Calculated properties

According to DFT (PBEsol), Mg6In2N (space group Fm-3m) (remark: doubtful) has an electronic DOS in a window of about ±0.2 eV centered on the Fermi energy of 0.379 states/eV per atom.
According to rev-vdW-DF2, Ag1 Zn3 (space group Cmmm) has an electronic DOS in a window of about ±0.2 eV centered on the Fermi energy of 0.259 states/eV per atom and an average vF of 10.79 10⁵ m/s.